wurtzite silicon carbide, carriers: electrons, per-atom: 0.1 by PBEsol -> superconducting critical temperature Tc with 0.1 extra electrons per atom 4.4 K, critical temperature for superconductivity in anisotropic theory under n-type doping of 0.1 electrons per atom 4.7 K, electron-phonon coupling constant λ at a doping of 0.1 electrons per atom 0.48, logarithmic average phonon frequency ω_log at a doping of 0.1 electrons per atom 43.1 meV [expt.: SiC (3C, F-43m): superconducting temperature = 1.4 K (heavily boron-doped bulk, effective B concentration above 1e21 cm-3, approximate)]